{"formula": "ZnSiN2", "sg": "P3m1", "case": "at a pressure of 1.5 GPa", "xc": "DFT (PBEsol)", "direction-averaged hole mass mh (harmonic mean) [m0]": 0.633}
{"formula": "Ruddlesden-Popper Ba2SnO4", "sg": "I4/mmm", "case": "+1.6% uniaxial strain along [001], other dimensions held", "xc": "DFT (PBEsol)", "remark": "doubtful", "direction-averaged hole mass mh (harmonic mean) [m0]": 1.817}
{"formula": "CsCl-type RbI", "xc": "r2SCAN meta-GGA", "direction-averaged hole mass mh (harmonic mean) [m0]": 0.930}
{"formula": "Al2PAs", "sg": "I-42d", "xc": "DFT (PBEsol)", "direction-averaged hole mass mh (harmonic mean) [m0]": 0.289, "GH [GPa]": 42.51, "modulus of elasticity (Hill average) [GPa]": 108.2, "elastic tensor component C11 [GPa]": 117.6, "elastic tensor component C12 [GPa]": 60.19}
{"formula": "zinc-blende ZnS", "sg": "F-43m", "experimental value": "hole mass = 0.59 m_e (zincblende, 300 K)", "xc": "DFT-LDA", "direction-averaged hole mass mh (harmonic mean) [m0]": 0.347}
{"formula": "Li2PdO2", "sg": "Immm", "case": "-2.25% axial strain in the [010] direction", "xc": "DFT (PBEsol)", "remark": "doubtful", "direction-averaged hole mass mh (harmonic mean) [m0]": 2.302}
{"formula": "CsO3Cl", "sg": "R3m", "case": "on the lattice of RbO3Cl", "xc": "r2SCAN meta-GGA", "direction-averaged hole mass mh (harmonic mean) [m0]": 1.887}
{"formula": "KNa2CuO2", "sg": "I4mm", "case": "at a pressure of 8 GPa", "xc": "r2SCAN meta-GGA", "remark": "doubtful", "direction-averaged hole mass mh (harmonic mean) [m0]": 2.348}
{"formula": "GeS2-II", "xc": "rSCAN", "remark": "doubtful", "direction-averaged hole mass mh (harmonic mean) [m0]": 0.632}
{"formula": "GeSiO4", "sg": "I-4", "xc": "DFT (PBE)", "remark": "doubtful", "direction-averaged hole mass mh (harmonic mean) [m0]": 6.387}
{"formula": "MgZnO2", "sg": "P3m1", "case": "+4.5% uniaxial strain along [0001], other dimensions held", "xc": "DFT-LDA", "remark": "doubtful", "direction-averaged hole mass mh (harmonic mean) [m0]": 0.737}
{"formula": "AgScO2", "sg": "P63/mmc", "xc": "DFT (PBEsol)", "direction-averaged hole mass mh (harmonic mean) [m0]": 1.485}
{"formula": "wurtzite AlP", "xc": "GLLB-SC", "direction-averaged hole mass mh (harmonic mean) [m0]": 0.513}
{"formula": "HgZn2Te3", "sg": "I-4m2", "xc": "r2SCAN meta-GGA", "direction-averaged hole mass mh (harmonic mean) [m0]": 0.161}
{"formula": "MgO", "sg": "Fm-3m", "xc": "DFT-LDA", "direction-averaged hole mass mh (harmonic mean) [m0]": 0.846}
{"formula": "MgCdSe2", "sg": "R-3m", "xc": "GLLB-SC", "remark": "doubtful", "direction-averaged hole mass mh (harmonic mean) [m0]": 0.992}
{"formula": "rock-salt BaS", "sg": "Fm-3m", "xc": "PBE+D3(BJ)+SOC", "direction-averaged hole mass mh (harmonic mean) [m0]": 0.564}
{"formula": "PtS", "sg": "P42/mmc", "xc": "DFT (PBEsol)", "remark": "doubtful", "direction-averaged hole mass mh (harmonic mean) [m0]": 0.331}
{"formula": "BN", "sg": "F-43m", "case": "-3% biaxial strain in the (110) plane, other dimensions held", "xc": "DFT (PBE)", "direction-averaged hole mass mh (harmonic mean) [m0]": 0.523, "E(ε) − E(0) [meV/atom]": 36.23, "average in-plane stress (tensile positive) [GPa]": -34.56}
{"formula": "wurtzite GeC", "sg": "P63mc", "case": "at a pressure of 1.5 GPa", "xc": "WC", "direction-averaged hole mass mh (harmonic mean) [m0]": 0.458}
{"formula": "sinoite (Si2N2O)", "xc": "WC", "direction-averaged hole mass mh (harmonic mean) [m0]": 2.322}
{"formula": "rock-salt BaTe", "sg": "Fm-3m", "case": "+2% biaxial strain in the (001) plane, other dimensions held", "xc": "revPBE", "direction-averaged hole mass mh (harmonic mean) [m0]": 0.298}
{"formula": "Mg2HgSeTe2", "sg": "I-4m2", "xc": "DFT (PBEsol)", "direction-averaged hole mass mh (harmonic mean) [m0]": 0.228, "GH [GPa]": 13.27, "modulus of elasticity (Hill average) [GPa]": 35.94, "elastic tensor component C11 [GPa]": 65.31, "elastic tensor component C12 [GPa]": 27.51}
{"formula": "O3-NaRhO2", "xc": "DFT (PBEsol)", "remark": "doubtful", "direction-averaged hole mass mh (harmonic mean) [m0]": 5.396}
{"formula": "B4 ZnO", "experimental value": "hole mass = 0.59 m_e (overall value)", "xc": "GLLB-SC", "direction-averaged hole mass mh (harmonic mean) [m0]": 0.578}
{"formula": "wurtzite BP", "sg": "P63mc", "xc": "RPBE+D3", "direction-averaged hole mass mh (harmonic mean) [m0]": 0.357}
{"formula": "Zn2SeTe", "sg": "P-4m2", "case": "+3% uniaxial strain along [001]", "xc": "DFT-LDA", "direction-averaged hole mass mh (harmonic mean) [m0]": 0.178, "E(ε) − E(0) [meV/atom]": 3.411, "tension-positive uniaxial stress [GPa]": 1.579}
{"formula": "KYS2", "sg": "R-3m", "xc": "r2SCAN meta-GGA", "direction-averaged hole mass mh (harmonic mean) [m0]": 0.602}
{"formula": "Na2HgO2", "sg": "I4/mmm", "xc": "r2SCAN meta-GGA", "remark": "doubtful", "direction-averaged hole mass mh (harmonic mean) [m0]": 1.931}
{"formula": "diamond (C)", "case": "(001) in-plane biaxial strain of +2%", "experimental value": "C (diamond, Fd-3m): hole mass = 1.1 m_e (single crystal, effective mass from Hall data, natural p-type, Hall measurements)", "xc": "GLLB-SC", "direction-averaged hole mass mh (harmonic mean) [m0]": 0.328}
{"formula": "CdZnS2", "sg": "P-4m2", "xc": "RPBE", "direction-averaged hole mass mh (harmonic mean) [m0]": 0.348}
{"formula": "ScAlN2", "sg": "R3m", "xc": "LAK", "remark": "doubtful", "direction-averaged hole mass mh (harmonic mean) [m0]": 4.246}